tetragonal Al$_{5}$Ga$_{4}$Yb$_{3}$ [P4/mmm, no. 123], compare: mixture | PBE against the same mixture | ΔE$_{PBE}$ vs. competing-phase mixture: 14 meV atom⁻¹
cubic CrCuF$_{6}$K$_{2}$ [Fm$\bar{3}$m, no. 225] | r2SCAN+rVV10 | volume: 13 A^3/atom